Computed values

Ga2ZrHf (space group Cc), Pb on the Ga site (next to 2 Ga, 3 Hf and 4 Zr), site fraction 1/16; DFT (r2SCAN); substitution energy 1.43 eV
wadsleyite (Mg2SiO4), Bi on the Mg site (site 1 of 3), site fraction 1/8; MS-PBEl (remark: doubtful: it includes the strain energy of another functional's geometry); substitution energy 7.91 eV
Ag2CdGeS4 (space group Pmn21), Fe substituting for Ag, 1 in 8; DFT-LDA (remark: doubtful: it includes the strain energy of another functional's geometry); substitution energy 0.61 eV
MoWTa2Se8 (space group P3m1), Nb on the Ta site (site 2 of 2), site fraction 1/6; MACE-MPA-0 (machine-learned potential) (remark: doubtful: it includes the strain energy of another functional's geometry); substitution energy -0.18 eV
Au6NiMg (space group P4/mmm), Cu on the Ni site, site fraction 1/4; DFT (PBEsol); substitution energy -0.39 eV
In3CuAu2Y2Ca (space group Cm), Pd on the Au site, site fraction 1/6; SOGGA11 (remark: doubtful: it includes the strain energy of another functional's geometry); substitution energy 0.03 eV
SnZr5Ge2 (space group Fmmm), Zn on the Sn site, site fraction 1/4; DFT (PBEsol); substitution energy 1.67 eV
La6Sb5Se (space group C2/m), K substituting for La (site 1 of 2), 1 in 18; BEEF-vdW (remark: doubtful: it includes the strain energy of another functional's geometry); substitution energy 2.01 eV
Ag2CaSe2 (space group P-3m1), Bi on the Ca site, site fraction 1/6; hybrid DFT (HSE06) (remark: doubtful: it includes the strain energy of another functional's geometry); substitution energy 5.05 eV
Pd4CaP2 (space group P42/mnm), La on the Ca site, site fraction 1/4; N12; substitution energy -1.20 eV
Ti2Hf5C7 (space group P-1), P on the C site (site 2 of 4), site fraction 1/14; DFT (PBEsol); substitution energy 0.77 eV
Bi2S3O12 (space group C2/c), Zn substituting for Bi, 1 in 4; hybrid DFT (HSE06); substitution energy 2.10 eV
InKGe2O6 (space group C2/c), Cl on the O site (site 2 of 3), site fraction 1/24; hybrid DFT (HSE06) (remark: doubtful: it includes the strain energy of another functional's geometry); substitution energy 3.60 eV
NiCo14Ir (space group P4/mmm), Ga on the Co site (site 5 of 5), site fraction 1/28; r2SCAN+rVV10 (remark: doubtful: it includes the strain energy of another functional's geometry); substitution energy -0.29 eV
orthorhombic ZrPbO3, Hf on the Zr site, site fraction 1/8; DFT (PBEsol) (remark: doubtful: two programs disagree under PBEsol); substitution energy -0.20 eV
Sn3Ti2S6Se4 (space group P-1), N on the S site (next to 1 Ti), site fraction 1/12; r2SCAN+rVV10 (remark: doubtful: it includes the strain energy of another functional's geometry); substitution energy 2.00 eV